First-principles data

Calculations on trigonal ScAl3N4 (space group P3m1) (under 4 GPa) with PBEsol yield a minimum optical phonon frequency ω_min at the Γ point (imaginary modes negative) of 118.1 cm⁻¹, a ⟨ε∞⟩ of 5.306, a directionally averaged long-wavelength refractive index of 2.304 and a double refraction (ne − no) of -0.007.

Calculations on BN (space group P-6m2) (+1.5% uniaxial strain along [11-20]) with GFN1-xTB (tight binding) yield a minimum optical phonon frequency ω_min at the Γ point (imaginary modes negative) of 11.27 cm⁻¹.

With PET-OMAD-S (machine-learned potential), we obtain for orthorhombic In2Al2AsSb3 (space group Pmm2) ((100) plane strained biaxially by -0.8%) a minimum optical phonon frequency ω_min at the Γ point (imaginary modes negative) of 40.90 cm⁻¹.

Calculations on hcp Al with r²SCAN yield a minimum optical phonon frequency ω_min at the Γ point (imaginary modes negative) of 160.1 cm⁻¹.

With PET-OMAD-S (machine-learned potential), we obtain for CaGa2As2 (space group R-3m) (+1% uniaxial strain along [11-20]) a minimum optical phonon frequency ω_min at the Γ point (imaginary modes negative) of 72.36 cm⁻¹.

Calculations on cubic ZrCoBi (space group F-43m) (under uniaxial strain of +1.5% in the [110] direction, other dimensions fixed) with PET-OMAD-S (machine-learned potential) yield a minimum optical phonon frequency ω_min at the Γ point (imaginary modes negative) of 170.8 cm⁻¹.

With PET-OMat-S+D3(BJ) (machine-learned potential), we obtain for rhombohedral Na2HCl (space group R-3m) ((10-10) plane strained biaxially by -0.5%) a minimum optical phonon frequency ω_min at the Γ point (imaginary modes negative) of 139.1 cm⁻¹.

With PBEsol, we obtain for trigonal In4ScAlN6 (space group P3m1) (under 20 GPa) a minimum optical phonon frequency ω_min at the Γ point (imaginary modes negative) of 40.40 cm⁻¹.

Calculations on BaSrPCl (space group P4/mmm) with PBEsol yield a minimum optical phonon frequency ω_min at the Γ point (imaginary modes negative) of 32.04 cm⁻¹.

Calculations on orthorhombic ZrNbCN (space group Pmm2) with PET-OMat-S (machine-learned potential) yield a minimum optical phonon frequency ω_min at the Γ point (imaginary modes negative) of 105.6 cm⁻¹.

With PET-OMat-S (machine-learned potential), we obtain for TlGa2P3 (space group I-4m2) a minimum optical phonon frequency ω_min at the Γ point (imaginary modes negative) of 50.09 cm⁻¹.

Calculations on ThNi2H2 (space group P6/mmm) with r²SCAN yield a minimum optical phonon frequency ω_min at the Γ point (imaginary modes negative) of 117.2 cm⁻¹.

Calculations on orthorhombic GeSiO4 (space group Cmmm) with PET-OMat-S (machine-learned potential) yield a minimum optical phonon frequency ω_min at the Γ point (imaginary modes negative) of 139.6 cm⁻¹.

Calculations on trigonal SiGe (space group P3m1) (under 2 GPa) with PBE yield a minimum optical phonon frequency ω_min at the Γ point (imaginary modes negative) of 55.41 cm⁻¹.

Calculations on HgCd2Te3 (space group P3m1) with PBE+D3 yield a minimum optical phonon frequency ω_min at the Γ point (imaginary modes negative) of 14.71 cm⁻¹.

Calculations on an atomically thin sheet of SnGeSe4 (biaxially strained in plane by +1.2%) with PET-OMAD-S (machine-learned potential) yield a minimum optical phonon frequency ω_min at the Γ point (imaginary modes negative) of 62.55 cm⁻¹.

Calculations on β-Sn (space group I4_1/amd) (uniaxial strain ε = -2.4% along [110]) with GFN1-xTB (tight binding) yield a minimum optical phonon frequency ω_min at the Γ point (imaginary modes negative) of -55.04 cm⁻¹.

With MACE-MPA-0+D3(BJ) (machine-learned potential), we obtain for MgZnCl4 (space group C2/m) (+0.8% biaxial strain in the (100) plane) a minimum optical phonon frequency ω_min at the Γ point (imaginary modes negative) of 88.66 cm⁻¹.

With LDA, we obtain for zinc-blende CdO ((001) plane strained biaxially by -0.75%) a minimum optical phonon frequency ω_min at the Γ point (imaginary modes negative) of 351.4 cm⁻¹.

With GFN1-xTB (tight binding), we obtain for 4H-SiC (uniaxial strain ε = +2% along [11-20]) a minimum optical phonon frequency ω_min at the Γ point (imaginary modes negative) of 167.6 cm⁻¹.

With PBEsol, we obtain for trigonal MgZnPI (space group P3m1) (under 4 GPa) a minimum optical phonon frequency ω_min at the Γ point (imaginary modes negative) of 56.24 cm⁻¹.

With PBEsol, we obtain for aktashite (Cu6Hg3As4S12) a minimum optical phonon frequency ω_min at the Γ point (imaginary modes negative) of 37.23 cm⁻¹.

Calculations on trigonal CuInSe2 (space group P3m1) ((0001) plane strained biaxially by -1%) with PET-MAD-S 1.6 (machine-learned potential) yield a minimum optical phonon frequency ω_min at the Γ point (imaginary modes negative) of 32.80 cm⁻¹.

Calculations on monoclinic SnGeSiO6 (space group P2) with rigid-ion Morse (force field) yield a minimum optical phonon frequency ω_min at the Γ point (imaginary modes negative) of -38.50 cm⁻¹.